## Y₃NbO₇ (space group Pnma)
r²SCAN+D3(BJ)-ATM results
remark: doubtful
electron effective mass: 2.10 m_e

## SbAs5S3Se6 (space group Cm), +3% uniaxial strain along [100]
vdW-DF-cx results
electron effective mass: 0.17 m_e

## KAlSe₂ (space group I4/mcm), -2.4% biaxial strain in the (001) plane
revTPSS results
remark: doubtful
electron effective mass: 0.23 m_e

## Cs₂TlCl₅ (space group I4mm), -1.5% uniaxial strain along [110]
LAK results
electron effective mass: 0.63 m_e

## C₁₃H₁₀N₄O₅ (space group C2)
r²SCAN+D3(BJ) results
remark: doubtful
electron effective mass: 3.88 m_e

## C₄H₅F₂NO₂ (space group P2₁/c), at 1.5 GPa
r²SCAN+D3(BJ) results
electron effective mass: 3.04 m_e

## C₁₄H₄S₁₂ (space group P1̄), +1.2% biaxial strain in the (010) plane
HSE06+D3(BJ) results
electron effective mass: 2.60 m_e

## CaSnCl4 (space group C2/m)
rev-vdW-DF2 results
electron effective mass: 0.86 m_e

## Ba₂InO₃Br (space group P4/nmm)
MS1 results
electron effective mass: 0.35 m_e

## Sr₃Ca₃HfO₈ (space group C2/m), +2% uniaxial strain along [001]
r2SCAN meta-GGA results
electron effective mass: 0.65 m_e

## Sc2Se3 (space group Fddd), +3% uniaxial strain along [001]
DFT (PBEsol) results
electron effective mass: 0.37 m_e

## ZnAl₂SnN₄ (space group Pm)
HISS results
electron effective mass: 0.27 m_e

## Mg₂MnCdSeTe₃ (space group Pm)
EV93 results
remark: not the ground state
electron effective mass: 2.34 m_e

## BiO2 (space group C2/c), +3% biaxial strain in the (001) plane
DFT-LDA results
electron effective mass: 0.62 m_e

## RuSbP (space group Pmn2₁)
r2SCAN meta-GGA results
remark: doubtful: the gap is so narrow that the bands may be inverted
electron effective mass: 0.72 m_e

## C2N2Te (space group Cmce), at 4.5 GPa
r²SCAN+D3(BJ) results
electron effective mass: 0.77 m_e

## B₆As₅Sb (space group Pm), -3% biaxial strain in the (100) plane, other dimensions held
r2SCAN meta-GGA results
electron effective mass: 0.30 m_e

## GaAlSe3 (space group Cmc21)
r²SCAN+D3(BJ) results
electron effective mass: 0.39 m_e

## Ge5S2Se2Te (space group R3m)
DFT (PBEsol) results
remark: doubtful: it relaxed to a cell whose proportions differ from the given one's by over 8%
electron effective mass: 0.13 m_e

## AlBNP (space group C2/m), at 15 GPa
rev-vdW-DF2 results
electron effective mass: 0.39 m_e

## MgZn₅Se₂Te₄ (space group P3m1), +1.2% biaxial strain in the (0001) plane
HSE06 hybrid DFT results
electron effective mass: 0.15 m_e

## ordered NaBa₀.₅Sr₀.₅BO₃ (space group Cm), +2% biaxial strain in the (100) plane
r2SCAN meta-GGA results
electron effective mass: 0.53 m_e

## ScPO₄ (space group P6₂22)
r2SCAN meta-GGA results
remark: doubtful
electron effective mass: 0.90 m_e

## K₂TeO₄ (space group I4/mmm)
r2SCAN meta-GGA results
electron effective mass: 0.65 m_e